HSE06 ΔSCF on r2SCAN geometries gives a Zn atom (with a share of the trapped electrons; neighbours O at 1.92, 1.95 and 1.99 Å; nearest metal In at 2.68 Å; 1.59 Å from the defect) at an O vacancy (charge 0; the missing O was bonded to 1 In and 3 Zn; nearest metals Zn at 1.6 Å, In at 1.6 Å, Zn at 2.3 Å, Zn at 3.0 Å and Zn at 3.1 Å) in low-density a-InGaZnO4 model with ρ = 4.75 g·cm⁻³ (remark: not checked against measurements; a learned potential made the glass; includes a lasting rearrangement of the glass) a Zn 2p core-level binding energy shift relative to the Zn average in the defect-free film of -0.39 eV.